Q: What does DFT-PBEsol give for the (010) face of monoclinic GaAgSTe [Cc] (4.2 Å film)?
A: The VBM depth below vacuum is 5.67 eV.

Task: estimate the r2SCAN+D3(BJ) result for the (112̄0) face of trigonal PbMg₂S₃ [P3̄m1] (7.6 Å film).
Answer: VBM depth below vacuum 5.13 eV